{"formula": "Mo4Al3", "sg": "P6/mmm", "xc": "HSEsol", "electronic density of states near the Fermi level (within about 0.2 eV) [states/eV per atom]": 0.466}
{"formula": "Ta2AlLuO8", "sg": "Imm2, No. 44", "xc": "r2SCAN+D3(BJ)", "formation energy per atom [eV/atom]": -3.28}
{"formula": "TiSiO4", "sg": "C222_1, No. 20", "xc": "r2SCAN", "remark": "doubtful", "direction-averaged hole mass m_h (harmonic mean) [m_e]": 1.651}
{"formula": "ordered In0.5Ga0.125Al0.375P", "sg": "P-4m2, No. 115", "xc": "PET-OMat-S (machine-learned potential)", "formation energy per atom [eV/atom]": -0.39}
{"formula": "AgCu", "sg": "Fd-3m, No. 227", "xc": "rSCAN", "remark": "doubtful: it includes the strain energy of another functional's geometry", "formation energy per atom [eV/atom]": 0.14}
{"formula": "TaNb3P4", "sg": "Cm", "xc": "r2SCAN", "cell volume per atom [Å³/atom]": 15.9}
{"formula": "Ni4Mn", "sg": "Immm, No. 71", "xc": "r2SCAN", "formation energy per atom [eV/atom]": -0.09}
{"formula": "AsP3Te6", "sg": "Pm, No. 6", "xc": "r2SCAN+D3(BJ)", "remark": "doubtful: the cells may differ in a second way, such as a distortion that only some of them made, so their differences needn't come from the stated change", "computed energy gap [eV]": 0.00}
{"formula": "Pt3Ti3Ge2Si", "sg": "I-4m2, No. 119", "xc": "r2SCAN", "cell volume per atom [Å³/atom]": 17.3}
{"formula": "Cu2ScMg", "sg": "Fm-3m, No. 225", "case": "biaxially strained by -2% in the (111) plane", "xc": "HSE06", "computed energy gap [eV]": 0.00}
{"formula": "Y2ScInN4", "sg": "P4mm", "case": "-1% biaxial strain in the (001) plane", "xc": "SCAN0", "computed lowest direct band-gap energy E_dir [eV]": 2.446}
{"formula": "AlB2PAs2", "sg": "Imm2", "case": "+1% uniaxial strain along [010]", "xc": "GW (G0W0 from PBE)", "computed lowest direct band-gap energy E_dir [eV]": 1.894}
{"formula": "SnFe5", "sg": "P-3m1, No. 164", "xc": "SOGGA11", "cell volume per atom [Å³/atom]": 13.8}
{"formula": "TlVF6", "sg": "R-3m", "case": "on the lattice of TlTaF6", "xc": "G0W0+BSE", "E_b (lowest direct exciton) [eV]": 3.714, "energy of the lowest optically active exciton [eV]": 4.486, "n_BSE(589 nm)": 1.608}
{"formula": "PbZrCaSrO6", "sg": "R3, No. 146", "case": "uniaxial strain ε = +0.8% along [1-100]", "xc": "PBEsol", "lowest zone-centre optic mode frequency (negative when imaginary) [cm-1]": 105.2, "average ε_∞": 5.082, "directionally averaged long-wavelength refractive index": 2.254}
{"formula": "Zn5MgO6", "sg": "P-3m1, No. 164", "case": "uniaxial strain ε = -0.5% along [0001]", "xc": "r2SCAN", "lattice constant a [Å]": 3.016, "lattice constant c [Å]": 14.66, "ρ_calc [g/cm³]": 6.430, "average distance from each atom to its closest neighbor [Å]": 2.123, "shortest O–X distance (X in the first shell) [Å]": 2.102, "longest O bond length in the first coordination shell [Å]": 2.139}